KHgSbS$_{3}$(0 0 1) surface [No. 15], K termination above Sb, from the bulk band edges by r2SCAN+rVV10 => electron affinity 2.5 eV